Calculated properties

Within r2SCAN+D3(BJ), CH3Cl3Sn (space group Pnma) (+2.4% shear strain between [001] and [010]) (remark: doubtful) is found to have a hole conductivity effective mass (directional harmonic mean) of 1.427 m0.

Within DFT-r2SCAN, GeSe2 (space group Fdd2, orthorhombic) is found to have a hole conductivity effective mass (directional harmonic mean) of 3.350 m0.

Within DFT-PBEsol, InBr (space group Pm-3m) is found to have a hole conductivity effective mass (directional harmonic mean) of 0.158 m0.

C24H28N2O4 (space group C2/c, monoclinic) (under 1 GPa pressure) was studied in vdW-DF-cx, where its hole conductivity effective mass (directional harmonic mean) equals 3.398 m0.

Within DFT-r2SCAN, Ag3AsSe3 (space group R3c, rhombohedral) ((0001) plane strained biaxially by +1.5%, remaining dimensions unchanged) is found to have a hole conductivity effective mass (directional harmonic mean) of 0.513 m0.

Within PBEsol+D3, CuH (space group P63mc, hexagonal) (biaxial ε∥ = +2.4%, (0001) plane) is found to have a hole conductivity effective mass (directional harmonic mean) of 0.423 m0.

Cl (space group Cmce, orthorhombic) was studied in TASK (remark: doubtful), where its hole conductivity effective mass (directional harmonic mean) equals 7.502 m0.

Within HSE06+D3(BJ), C17H22O5S (space group P1, triclinic) (under 3 GPa pressure) (remark: doubtful) is found to have a hole conductivity effective mass (directional harmonic mean) of 3.956 m0.

Within r2SCAN+D3(BJ), CN2OSe2 (space group P212121, orthorhombic) is found to have a hole conductivity effective mass (directional harmonic mean) of 3.043 m0.

Within EV93, C10H10Br2N2 (space group P-1, triclinic) (under 4 GPa pressure) is found to have a hole conductivity effective mass (directional harmonic mean) of 2.551 m0.

Within MS-PBEl, Ga2Te5 (space group I4/m, tetragonal) is found to have a hole conductivity effective mass (directional harmonic mean) of 0.477 m0.

Within DFT-PBEsol, NiTa2Cl12 (space group P-1) is found to have a hole conductivity effective mass (directional harmonic mean) of 3.722 m0 and a largest local spin magnetic moment μ_spin of 1.421 μB.

Ca3Ga3O14SbSi2 (space group P321, trigonal) was studied in mBJ (remark: doubtful), where its hole conductivity effective mass (directional harmonic mean) equals 5.398 m0.

Within WC, CsGeN (space group P4/nmm, tetragonal) is found to have a hole conductivity effective mass (directional harmonic mean) of 2.218 m0.

Mg2Pb2Se5Sn (space group I4/mmm, tetragonal) was studied in MGGAC, where its hole conductivity effective mass (directional harmonic mean) equals 0.142 m0.

zircon-type HfO4Si (uniaxially strained by -1% along [001]) was studied in AM05, where its hole conductivity effective mass (directional harmonic mean) equals 2.194 m0, its E_strained − E_unstrained equals 1.426 meV per atom and its applied uniaxial stress (σ > 0 for tension) equals -4.110 GPa.

Within DFT-r2SCAN, Ca2Hf2O8Zr (space group C2/m, monoclinic) (remark: doubtful) is found to have a hole conductivity effective mass (directional harmonic mean) of 2.200 m0.

AlCd2CuTe4 (space group I-42m, tetragonal) was studied in DFT-PBEsol, where its hole conductivity effective mass (directional harmonic mean) equals 0.183 m0, its VRH shear modulus G equals 18.44 GPa, its aggregate Young's modulus Y (VRH) equals 49.08 GPa, its c11 equals 63.56 GPa and its c12 equals 40.00 GPa.

C4H10N2S4 (space group P21/c, monoclinic) (+4.5% shear, axes [010] and [001]) was studied in DFT (LDA), where its hole conductivity effective mass (directional harmonic mean) equals 1.321 m0.

AsGa2O6P (space group R3m, rhombohedral) was studied in DFT-PBEsol, where its hole conductivity effective mass (directional harmonic mean) equals 3.592 m0.

Within DFT-r2SCAN, CaIrO3-type GeMgO3 (under 4 GPa pressure) is found to have a hole conductivity effective mass (directional harmonic mean) of 1.672 m0.

Within rVV10, MnMoO4 (space group C2/c, monoclinic) (remark: not the ground state; doubtful) is found to have a hole conductivity effective mass (directional harmonic mean) of 1.503 m0.

Within DFT-PBEsol, Sr3Ta2O8 (space group R-3m) (-2% uniaxial strain along [1-100]) (remark: doubtful: the cells may differ in a second way, such as a distortion that only some of them made, so their differences needn't come from the stated change) is found to have a hole conductivity effective mass (directional harmonic mean) of 2.206 m0, an E_strained − E_unstrained of 1.214 meV per atom and an applied uniaxial stress (σ > 0 for tension) of -1.454 GPa.

Within DFT (LDA), BeCu2I4 (space group I-42m) is found to have a hole conductivity effective mass (directional harmonic mean) of 0.523 m0.

Within BLYP, As2Ba3S8 (space group P-3m1, trigonal) (biaxial ε∥ = +1.5%, (0001) plane) is found to have a hole conductivity effective mass (directional harmonic mean) of 0.876 m0.

Within DFT-r2SCAN, monoclinic AgS2Sb (space group C2/c, monoclinic) ((100) plane strained biaxially by +2.4%, remaining dimensions unchanged) is found to have a hole conductivity effective mass (directional harmonic mean) of 1.046 m0, an E_strained − E_unstrained of 4.210 meV per atom and a mean biaxial stress (tension positive) of 1.145 GPa.

lithium niobite (LiNbO2) ([11-20] axis strained by -3.6%, remaining dimensions unchanged) was studied in TASK, where its hole conductivity effective mass (directional harmonic mean) equals 0.698 m0.

Bi2CsO5Rb (space group P1, triclinic) was studied in WC (remark: doubtful), where its hole conductivity effective mass (directional harmonic mean) equals 1.351 m0.

Within DFT-PBEsol, CaMgRb2Sb2 (space group P-4m2, tetragonal) (remark: doubtful) is found to have a hole conductivity effective mass (directional harmonic mean) of 0.815 m0.

Within GFN1-xTB (tight binding), 2H-Si (+0.75% shear, axes [0001] and [1-100]) is found to have a hole conductivity effective mass (directional harmonic mean) of 0.379 m0, an E_strained − E_unstrained of 0.134 meV per atom and a shear stress τ of 0.260 GPa. Experimentally, unstrained Si (Fd-3m) has a hole mass of 0.49 m_e (300 K).

H4MgRb2 (space group I4/mmm, tetragonal) was studied in DFT (LDA) (remark: doubtful), where its hole conductivity effective mass (directional harmonic mean) equals 1.329 m0.

SSeW (space group P-6m2, hexagonal) (biaxial ε∥ = -0.5%, (0001) plane) was studied in GFN1-xTB (tight binding) (remark: doubtful: it relaxed to a cell whose proportions differ from the given one's by over 8%), where its hole conductivity effective mass (directional harmonic mean) equals 1.167 m0, its E_strained − E_unstrained equals 0.636 meV per atom and its mean biaxial stress (tension positive) equals -1.149 GPa.